Calculated properties

* Cu2AgAu2Al2 (C2/m, #12): r2SCAN Im ε_inter at ħω = 3 eV 11, Im ε_inter at ħω = 5 eV 4.8